Simulation summary

hydroxylated α-cristobalite SiO$_{2}$(101) (single silanols, 4.9 OH/nm²), O atom (in C4H12NO3Si; bonded to O and Si) of the adsorbed product of the step O-SiH2(NHtBu)* + O3 → O-SiH(NHtBu)(OOOH)* (earlier: SiH2(NHtBu)2 binds at O-H and loses NHtBu as tBuNH2), coverage 0.61 per nm² by r²SCAN ΔSCF on r²SCAN+rVV10 geometries (remark: not checked against measurements; the product may have lower forms) → oxygen 1s binding energy shift excluding final-state relaxation (measured from O bonded to one neighbouring O in O$_{3}$ vapour) -1.33 eV